Crystal; Symmetry; System; Method; Surface energy per unit area [J/m²]
Al2Ti; Pmmn, No. 59; (010) facet, 7.5 Å film; PBEsol; 1.66
ScAgSe2; P212121; (001) surface, 19.6 Å film; HSE06; 0.40
Cl6IrNaRb2; P-3m1, No. 164; (11-20) facet, 14.0 Å film; PET-OMAD-S+D3(BJ) (machine-learned potential); 0.32
BaCu2Se2; P-3m1, No. 164; (11-20) facet, 6.3 Å film; PBEsol; 0.32
AgLaNiSi2; P4/nmm, No. 129; (100) facet, 8.3 Å film; PBEsol; 1.57
BaGeO6Os; P312, No. 149; (11-20) facet, 10.3 Å film; MACE-MPA-0 (machine-learned potential); 0.48
In2GeSTe2; I4mm; (110) surface, 5.9 Å film; r2SCAN; 0.12
Sc2S2Te; Immm; (010) surface, 7.6 Å film; PBEsol; 0.44